## wurtzite AlP [P63mc], (10-10) surface, 16.7 Å film
GGA-PBEsol results
IP: 5.7 eV

## W2Re2S4TeSe3 [Pm]
PBE+D3(BJ) results
remark: doubtful: the cell and its end members may not have kept one structure
mixing enthalpy with respect to Pm WReS₂Se₂ and Pm WReS₂Te₂: -0.546 meV per atom

## Cs2 F6 Pd1 [#225], point defect Au_Pd, substitution level 1/4
GGA-PBEsol results
a-axis length: 8.978 Å
average distance from the impurity site to the 6 nearest atoms: 2.036 Å
relative variation of the volume per atom: 0.845 %

## Ba1 Ga1 Mg14 [#38], point defect Cd_Mg (site 1 of 7), substitution level 1/28
r²SCAN results
D(E) averaged from about 0.4 eV below to about 0.4 eV above EF: 0.441 states/eV per atom

## corundum-type indium oxide(0001) surface, 7.4-Å-thick slab
GGA-PBEsol results
remark: doubtful: it includes the strain energy of another functional's geometry
surface energy per unit area: 1.0 J/m^2

## Ta₂O₅ (tantalum pentoxide) [#59], point defect F_O (site 3 of 3), x_F = 5%
GGA-PBE results
theoretical width of the largest electronic gap close to EF: 2.228 eV
theoretical energy of the lowest unoccupied state relative to the highest occupied state: 0.000 eV
experiment: undoped Ta2O5 (phase not stated): band gap 4.0 eV (approximate)

## Mg6GaSb [Pmm2]
r²SCAN results
D(E) averaged from about 0.4 eV below to about 0.4 eV above EF: 0.406 states/eV per atom

## Sb₂Se₃ (antimony selenide) [#62], 2D form, 1L nanosheet
PET-MAD-S 1.6+D3(BJ) (machine-learned potential) results
cleaving energy: 0.4 J/m^2

## Al2 As1 Ga1 N2(100) surface [#119], 8.4-Å-thick slab
r²SCAN results
E_vac − EF: 3.7 eV

## TiBr3 [R-3], sheet, 1 layer
PBE+D3(BJ) results
D(E) averaged from about 0.2 eV below to about 0.2 eV above EF: 0.750 states/eV per atom
spin polarisation near the Fermi level: 100 %
largest local magnetic moment (spin contribution): 0.756 μ_B

## KMo3S3 [P63/m], (0001) surface, 8.8 Å film
LDA results
EA: 4.5 eV

## NaNbCl6 [P21/c], sheet, 2 layers
LDA results
EA: 5.6 eV

## CrOBr (chromium oxybromide), 2D form
PBE+rVV10L+U results
largest local magnetic moment (spin contribution): 3.081 μ_B

## C2 F1 Ti3 [#115], point defect N_C, x_N = 12.5%
GGA-PBEsol results
D(E) averaged from about 0.4 eV below to about 0.4 eV above EF: 0.711 states/eV per atom

## Ge₃N₄ (germanium nitride) [#220], point defect C_N, substitution level 1/16
AM05 results
net μ_spin per cell: 0.999 μ_B
largest local magnetic moment (spin contribution): 0.356 μ_B

## Pb1 S2 Sn1(110) surface [#123], 14.6-Å-thick slab
r²SCAN results
remark: doubtful: so small a gap may close between the k-points
theoretical band gap: 0.1 eV
experiment: bulk Pb1 S2 Sn1 (Pnma): optical gap 1.05 eV